Calculated properties

Compound, System, Theory, Remark, Reactant complex energy with respect to the isolated molecule and the empty glass [eV]
a-As2Se3, "reaction As-Se + NH3 → As-NH2 + H-Se of one molecule with one As-Se bond, site selected as typical, As–Se distance 2.41 Å, first shell of 3 Se for the attacked As and 2 As for the leaving Se, As–Se–As = 94°", r²SCAN on r²SCAN+rVV10 geometries, not checked against measurements; a learned potential made the glass; other bonds change too, -0.18
amorphous SiO2 with one OH group to six Si (modelled as Si36O75H6), "reaction Si-O + HBr → Si-Br + H-O of one molecule with one Si-O bond, at one 1.63 Å bond picked for a low transition state, with the attacked Si bonded to 4 O, and the leaving O to 2 Si at an angle of 136° to the bond", r²SCAN on r²SCAN+rVV10 geometries, not checked against measurements; the glass is a bond-switching model, 0.07
amorphous GeSe, "reaction Ge-Se + H2O → Ge-OH + H-Se of one molecule with one Ge-Se bond, at one 2.52 Å bond picked for a low transition state, with the attacked Ge bonded to 3 Se, and the leaving Se to 2 Ge at an angle of 89° to the bond", r²SCAN on r²SCAN+rVV10 geometries, not checked against measurements; a learned potential made the glass, -0.19
phosphosilicate glass (PSG) with P:Si = 1:8 (Si32P4O74 model), "reaction P=O + H2 → P(H)-OH of one molecule with one P=O bond, r(P=O) = 1.45 Å, one bond chosen for a low product energy, attacked PO_4, double-bonded OP_1", r²SCAN+rVV10, not checked against measurements; the glass is a bond-switching model, -0.11
organosilicate glass (SiCOH) with one methyl group to three Si (modelled as Si30C10O55H30), "reaction Si-CH3 + H2S → Si-SH + CH4 of one molecule with one Si-CH3 bond, at one 1.84 Å bond picked as typical, with the attacked Si bonded to 3 O and 1 C, and the leaving C to 3 H and 1 Si at angles of 107°, 113° and 114° to the bond", rev-vdW-DF2 on r²SCAN+rVV10 geometries, not checked against measurements; the glass is a bond-switching model, -0.44
amorphous ZnSnO3, "reaction Zn-O + H2 → Zn-H + H-O of one molecule with one Zn-O bond, at one 2.07 Å bond picked for a low transition state, with the attacked Zn bonded to 4 O, and the leaving O to 3 Zn and 1 Sn at angles of 97°, 111° and 125° to the bond", r²SCAN on r²SCAN+rVV10 geometries, not checked against measurements; a learned potential made the glass; other bonds change too; the search is unsure in glasses with a metal; includes a lasting rearrangement of the glass, 0.55
a-Hf2Si2O5N2, "reaction Hf-O + HBr → Hf-Br + H-O of one molecule with one Hf-O bond, at one 2.02 Å bond picked for a low transition state, with the attacked Hf bonded to 3 O and 2 N, and the leaving O to 1 Si and 1 Hf at an angle of 104° to the bond", r²SCAN on r²SCAN+rVV10 geometries, not checked against measurements; a learned potential made the glass; the search is unsure in glasses with a metal, 0.85
hydrogenated amorphous silicon carbonitride (SiCN:H) with 21% H (modelled as Si46N32C26H28), "reaction Si-C + H2 → Si-H + H-C of one molecule with one Si-C bond, at one 1.96 Å bond picked as typical, with the attacked Si bonded to 3 N and 1 C, and the leaving C to 4 Si at angles of 111°, 122° and 127° to the bond", r²SCAN on r²SCAN+rVV10 geometries, not checked against measurements; the glass is a bond-switching model; this glass's gap and easiest reactions may be those of defects, 0.21
amorphous La2O3, "reaction La-O + H2O → La-OH + H-O of one molecule with one La-O bond, at one 2.45 Å bond picked for a low transition state, with the attacked La bonded to 6 O, and the leaving O to 4 La at angles of 91°, 102° and 152° to the bond", rev-vdW-DF2 on r²SCAN+rVV10 geometries, not checked against measurements; a learned potential made the glass; other bonds change too; the search is unsure in glasses with a metal, -1.34
a-SiO_x with x = 1.75 (simulation cell: Si40O70), "reaction Si-Si + NH3 → Si-NH2 + H-Si of one molecule with one Si-Si bond, Si–Si bond of 2.3 Å selected to give a low product energy, with 3 O and 1 Si around the attacked Si and 3 O plus 1 Si on the leaving Si, at angles of 110°, 110° and 111° to the bond", r²SCAN on r²SCAN+rVV10 geometries, not checked against measurements; the glass is a bond-switching model, 0.16
borophosphosilicate glass with three B and two P to 14 Si (modelled as Si28B6P4O75), "reaction Si-O + HBr → Si-Br + H-O of one molecule with one Si-O bond, at one 1.62 Å bond picked as typical, with the attacked Si bonded to 4 O, and the leaving O to 2 Si at an angle of 142° to the bond", PBE0-D3(BJ) on r²SCAN+rVV10 geometries, not checked against measurements; the glass is a bond-switching model, -0.53
low-density a-SiO2, "reaction Si-O + HCl → Si-Cl + H-O of one molecule with one Si-O bond, site selected as typical, Si–O distance 1.62 Å, first shell of 4 O for the attacked Si and 2 Si for the leaving O, Si–O–Si = 129°", r²SCAN on r²SCAN+rVV10 geometries, not checked against measurements; the glass is a bond-switching model, -0.08